First-principles data

monoclinic AsLa₄PSb₂ in P2/m
functional: PET-OMAD-S (machine-learned potential)
heat of formation: -1.23 eV/atom

orthorhombic AsCo₄La₂P₃ in Amm2
functional: DFT (r2SCAN)
heat of formation: -0.96 eV/atom

trigonal C₂NZr₆ in P3̄1m
functional: DFT (r2SCAN)
heat of formation: -0.95 eV/atom

orthorhombic Ba₂BiInS₅ in Cmc2₁
functional: AM05
remark: doubtful: it includes the strain energy of another functional's geometry
heat of formation: -1.38 eV/atom

monoclinic PoSe₈Te₃ in C2
functional: DFT (r2SCAN)
remark: doubtful: it includes the strain energy of another functional's geometry
heat of formation: -0.01 eV/atom

cubic AlNbO₆Pb₂ in Fm3̄m
functional: OFR2
heat of formation: -2.26 eV/atom

Be3RuTi4 in Im-3m
functional: DFT-LDA
remark: doubtful: it includes the strain energy of another functional's geometry
heat of formation: -0.25 eV/atom

tetragonal CaPdRuSi₂ in I4̄m2
functional: hybrid DFT (HSE06)
heat of formation: -0.87 eV/atom

trigonal Ge₂SSe₂Te in P3m1
functional: RPA@r2SCAN
heat of formation: -0.08 eV/atom

tetragonal AgY₆Zn in I4/mmm
functional: MS-B86bl
heat of formation: -0.16 eV/atom

HfZnCuAl in F-43m
functional: MS0
heat of formation: -0.26 eV/atom

tetragonal CGe₂NbPb₂ in I4̄m2
functional: SevenNet-0 (machine-learned potential)
heat of formation: 0.84 eV/atom

rhombohedral Pb₂Se₃TeZn₂ in R3m
functional: r2SCAN+rVV10
heat of formation: -0.50 eV/atom

orthorhombic AlIn₃N₃Sb in Pmm2
functional: DFT (PBEsol)
heat of formation: 0.03 eV/atom

monoclinic Ge₂O₇ScY in C2
functional: hybrid DFT (HSE06)
heat of formation: -2.71 eV/atom

trigonal Cd₂SSe₃Sn₂ in P3m1
functional: DFT (PBEsol)
heat of formation: -0.36 eV/atom

triclinic AuHfInNb₃ in P1
functional: DFT (PBEsol)
heat of formation: -0.14 eV/atom

orthorhombic Cu₂NbNi in Pmmn
functional: optB86b-vdW
heat of formation: -0.04 eV/atom

LiZrRuBi in F-43m
functional: SCAN+rVV10
heat of formation: -0.53 eV/atom

rhombohedral Cu₃PtTa₂ in R3̄m
functional: RPA@r2SCAN
heat of formation: -0.05 eV/atom

FrKBr2 in R-3m
functional: DFT (r2SCAN)
heat of formation: -2.04 eV/atom

orthorhombic Cu₄Hg₃La₂Zn in C222
functional: DFT (r2SCAN)
heat of formation: -0.23 eV/atom

rhombohedral Ca₂HgI₄ in R3̄m
functional: r2SCAN+rVV10
heat of formation: -1.76 eV/atom

SnAu2Sb in Pm
functional: DFT (PBEsol)
heat of formation: -0.12 eV/atom